First-principles data

| Formula | System | Method | Remark | Result |
|---|---|---|---|---|
| COOH adsorbed on the Rh(211) surface precovered with 2.8 × 10^14 CH2CHCH2/cm² | slab cell with a surface area of 1.07 nm² | RPBE//rev-vdW-DF2 | the same calculation in rev-vdW-DF2 missed its lab check on clean surfaces | formation energy w.r.t. H2O(g) + CH4(g) + H2(g) 2.23 eV; coverage-induced change in adsorption energy from the clean surface (positive if weaker) 0.54 eV |
| missing oxygen atom in amorphous Ga-Zn oxide with an Ga-to-Zn atomic ratio of 2:1 | mean over 18 sampled sites with 2 Ga + 1 Zn around O, Fermi level at the conduction band bottom, relative to ½O2 | HSE | a learned potential made the glass; not checked against measurements | defect formation energy E^f[X^q] for q = +2 4.69 eV |
| C vacancy near the SiO2/4H-SiC(1-100) interface | 0.2 Å into the 4H-SiC from interface 1, at a site bonded to 1 O + 3 Si, Fermi level at the VBM of 4H-SiC, against graphite | r²SCAN | one site in one model; the defect moves or rebonds away from this site; its rebonding leaves an atom further out short of a bond; not checked against measurements | E^f (q = +1) -3.36 eV; E^f (q = 0) -2.22 eV; E^f (q = -1) 1.11 eV |
| oxygen interstitial near the heterointerface of an amorphous HfO2 film on amorphous InGaZnO4 | 0.7 Å into the amorphous InGaZnO4 from interface 2, bonded to 1 Hf + 1 In + 1 O at charge +1, bonded to 2 Hf + 1 In at charge -2, Fermi level at the VBM of amorphous InGaZnO4, against O2 molecules | HSE | one site in one model; not checked against measurements | E^f (q = +1) -1.36 eV; E^f (q = 0) 0.25 eV; E^f (q = -1) 3.19 eV |
| an O vacancy near the interface of amorphous La2O3 on amorphous SiO2 | 2.2 Å into the amorphous La2O3 from interface 2, at a site bonded to 4 La, Fermi level at the VBM of amorphous La2O3, against O2 molecules | r²SCAN | one site in one model; a nearby site is lower; a lower state of another sort isn't counted; not checked against measurements | E^f (q = +1) 3.35 eV |
| F_O defect in a-Ga-Zn-O (Ga/Zn = 1/2) | site: O, original coordination: 2 Ga (1.83, 1.85 Å) + 1 Zn (1.99 Å), Fermi level: CBM, reference states: ½F2 and ½O2 | HISS | a learned potential made the glass; not checked against measurements; one site in one model; includes a lasting rearrangement of the glass | defect formation energy E^f[X^q] for q = +1 0.29 eV |
| atomic H adsorbed on Ru(10-15) precovered with 1.2 dmbd per nm² | 1.69 nm² cell, dmbd: 2,3-dimethylbutadiene | rev-vdW-DF2 | this method missed its lab check on clean surfaces | ΔE_form, H2(g) reference -0.67 eV |
| N_O defect in a-Ga-Zn-O (Ga/Zn = 1/1) | site: O, original coordination: 2 Ga (1.85, 1.89 Å) + 1 Zn (1.97 Å), Fermi level: CBM, reference states: ½N2 and ½O2 | DD-PBE0 | a learned potential made the glass; not checked against measurements, and a related check on crystals missed; one site in one model; includes a lasting rearrangement of the glass | defect formation energy E^f[X^q] for q = -1 2.58 eV |
| CCCH2CH2CH(C)O on Ir(100) | - | optB88-vdW//rev-vdW-DF2 | the same calculation in rev-vdW-DF2 missed its lab check | formation energy w.r.t. CH4(g) + H2O(g) + H2(g) 5.54 eV |
| vacant Ge site near the interface between a SiO2 layer and the underlying Si0.5Ge0.5(001) held at the in-plane lattice constant of Si | 2.0 Å within the Si0.5Ge0.5 at interface 2, 1×Ge + 3×Si bonds at the site, E_F = VBM(Si0.5Ge0.5), referenced to Ge | HSE | one site in one model; a nearby site is lower; a lower state of another sort isn't counted; the defect moves or rebonds away from this site; includes a wider rearrangement of the stack; not checked against measurements | E^f (q = -2) 4.03 eV |
| H interstitial defect near the Al2SiO5–GaN(0001) interface | at 1.8 Å from interface 1 into amorphous Al2SiO5 (GaN (0001), Ga face, against Al2SiO5), q = +1: bonded to 1 O, q = -1: bonded to 1 Si, E_F at the VBM of GaN, relative to the isolated H2 molecule | HISS | one site in one model; includes a wider rearrangement of the stack; not converged with the cell's size; not checked against measurements | E^f (q = -1) 3.47 eV |
| IrCl(CO) adsorbed on (110)-oriented, Al/Ir-terminated IrAl after prior adsorption of 4.9 I atoms per nm² | 1.02 nm² of surface per periodic cell | rev-vdW-DF2 | this method missed its lab check on clean surfaces | reaction energy of formation from solid iridium and the gases CH4, H2O, HCl and H2 1.15 eV; coverage-induced change in adsorption energy from the clean surface (positive if weaker) 0.44 eV |
| H adatom on CH3-precovered, Si-terminated CoSi2(111) (5.4 CH3 per nm²) | slab cell with a surface area of 1.12 nm² | rev-vdW-DF2 | this method missed its lab check on clean surfaces; the surface itself rearranges | ΔE_form, H2(g) reference -0.49 eV; coverage-induced change in adsorption energy from the clean surface (positive if weaker) -0.13 eV |
| adsorbed SiCl2N(CH3)2 on Ni–Si-terminated NiSi(010) (lattice constants ordered b < a < c) | - | RPBE//rev-vdW-DF2 | the same calculation in rev-vdW-DF2 missed its lab check | formation energy relative to CH4(g), NH3(g), SiH4(g), HCl(g) and H2(g) 0.27 eV |
| Ni(tmeda)(C2H5)Cl adsorbed on Al-terminated NiAl(100) | tmeda: tetramethylethylenediamine | optB88-vdW//rev-vdW-DF2 | the same calculation in rev-vdW-DF2 missed its lab check; a bond is so stretched that an adsorbate may be little more than its pieces; a pose with a barely broken bond is lower; some starts fell apart, so it may be short-lived | reaction energy of formation from solid nickel and the gases CH4, NH3, HCl and H2 4.31 eV |
| S_O defect near the amorphous HfO2/1L WS2 interface | 6.0 Å into the amorphous HfO2 from interface 1, at a site bonded to 3 Hf, Fermi level at the VBM of monolayer WS2, against orthorhombic S8 and O2 molecules | HSE06+D3(BJ) | one site in one model; not checked against measurements | E^f (q = +2) 1.99 eV; E^f (q = +1) 3.20 eV; E^f (q = 0) 3.18 eV |
| near-interface oxygen vacancy in a-ZrO2/a-SiO2 | z = 1.4 Å into a-SiO2 (z = 0 at interface 2), bonding neighbors: 2 Si, 1 Zr, E_F = 0 at the a-ZrO2 VBM, O2 molecules as chemical potential reference | r²SCAN | one site in one model; not converged with the cell's size; not checked against measurements | E^f (q = -1) 10.15 eV |
| SiCl adsorbed on Si-terminated Mo3Si(110) precovered with 14.8 F per nm² | 1.35 nm² cell | r2SCAN+rVV10//rev-vdW-DF2 | the same calculation in rev-vdW-DF2 missed its lab check on clean surfaces; the surface itself rearranges; the layer rearranges into a higher form than its reference, and a lower one may exist; the layer has a lower arrangement that the search missed; may include a further rebuilding of the surface | formation energy w.r.t. SiH4(g) + HCl(g) + H2(g) -0.67 eV |
| AlCpCl adsorbed on Al-terminated D023-ZrAl3(110) | - | optB88-vdW//rev-vdW-DF2 | the same calculation in rev-vdW-DF2 missed its lab check | ΔE_form (ref. Al(s), CH4(g), HCl(g), H2(g)) 2.99 eV |
| atomic H adsorbed on Si-terminated tetragonal MoSi2(112) precovered with 2.4 (CH3)3CN per nm² | slab cell with a surface area of 1.65 nm² | optB88-vdW//rev-vdW-DF2 | the same calculation in rev-vdW-DF2 missed its lab check on clean surfaces | ΔE_form, H2(g) reference -0.63 eV |
| CCCHCC on Al/Co-terminated CoAl(110) in the presence of preadsorbed AlCl (5.5 × 10¹⁴ cm⁻²) | slab cell with a surface area of 0.91 nm² | RPBE//rev-vdW-DF2 | the same calculation in rev-vdW-DF2 missed its lab check on clean surfaces | E_form using CH4 gas and H2 gas as references 9.55 eV; coverage-induced change in adsorption energy from the clean surface (positive if weaker) 1.09 eV |
| near-interface O interstitial in SiO2/Si(110) | 1.2 Å from interface 2 into the Si, 2×Si bonds at Q = 0, 2×Si bonds at Q = -2, E_F at Si valence-band top, chemical potential from the isolated O2 molecule | r²SCAN | one site in one model; its rebonding leaves an atom further out short of a bond; a charge may be bound only by the small cell; not checked against measurements | E^f (q = -1) -0.35 eV |
| SiH3SiH2SiH2 adsorbed on Si-terminated MnP-type RhSi(011) (axes b < a < c) precovered with 4.4 CH2CHCH2 per nm² | slab cell with a surface area of 1.58 nm² | optB88-vdW//rev-vdW-DF2 | the same calculation in rev-vdW-DF2 missed its lab check on clean surfaces; a bond is so stretched that an adsorbate may be little more than its pieces; the layer rearranges into a higher form than its reference, and a lower one may exist | E_form using SiH4 gas and H2 gas as references -0.84 eV; coverage-induced change in adsorption energy from the clean surface (positive if weaker) 0.69 eV |
| NH2 on the Si-terminated (10-12) surface of TaSi2 precovered with 7.9 N/nm² | slab cell with a surface area of 1.53 nm² | RPBE//rev-vdW-DF2 | the same calculation in rev-vdW-DF2 missed its lab check on clean surfaces; the surface itself rearranges; the search may have missed a lower arrangement of the layer; may include a further rebuilding of the surface | E_form using NH3 gas and H2 gas as references -0.81 eV; coverage-induced change in adsorption energy from the clean surface (positive if weaker) -0.08 eV |